Simulation summary

amorphous In-Ga oxide (In:Ga = 1:1), O atom (bonded to 2 In and 1 Ga; 3.24 Å from the defect) at an O vacancy holding one H (charge +1; as H on metal; the missing O was bonded to 1 In and 2 Ga; nearest metals Ga at 1.6 Å, In at 2.2 Å, Ga at 2.8 Å, In at 3.4 Å and Ga at 3.6 Å)
functional: LAK on r2SCAN geometries
remark: such values missed their lab check; a learned potential made the glass; includes a lasting rearrangement of the glass
quadrupole coupling C_Q of ¹⁷O: 5.93 MHz

amorphous In-Zn oxide (In:Zn = 1:2), O atom (bonded to 2 In and 2 Zn at 1.97 to 2.23 Å), defect-free, quenched sample 6
functional: LAK on r2SCAN geometries
remark: such values missed their lab check; a learned potential made the glass
quadrupole coupling C_Q of ¹⁷O: 1.91 MHz